Calculated properties

r²SCAN run on La4CuO7 (space group C2/m) finished: electric field gradient Vzz at Cu = -3.27 ×10²¹ V/m², EFG asymmetry parameter η at the Cu site = 0.89, absolute value of the nuclear quadrupole coupling constant of copper = 17.4 MHz, highest pure quadrupole resonance frequency of copper = 9.77 MHz
r²SCAN run on Mg8CuZn2 (space group C2/m) finished: mean atoms-in-molecules (AIM) basin volume for Mg = 8.8 Å³, mean atoms-in-molecules (AIM) basin volume for Cu = 48.6 Å³, mean atoms-in-molecules (AIM) basin volume for Zn = 47.4 Å³
r2SCAN+U run on CaMn3(CO3)4 (space group R32) finished: electric field gradient Vzz at Ca = -1.66 ×10²¹ V/m², EFG asymmetry parameter η at the Ca site = 0.00, absolute value of the nuclear quadrupole coupling constant of calcium = 1.64 MHz, highest pure quadrupole resonance frequency of calcium = 0.351 MHz, electric field gradient Vzz at Mn = -1.35 ×10²¹ V/m², EFG asymmetry parameter η at the Mn site = 0.03
r²SCAN run on Sc5TaIr6 (space group Immm) (remark: metallic, and in good metals electrons carry most of the heat) finished: bulk-to-shear modulus ratio = 2.24, longitudinal sound velocity = 4.82 km s⁻¹, transverse elastic wave velocity vt = 2.55 km s⁻¹, average sound speed v_avg = 2.85 km s⁻¹, characteristic Debye temperature Θ = 332 K, minimum lattice thermal conductivity = 0.85 W/(m K)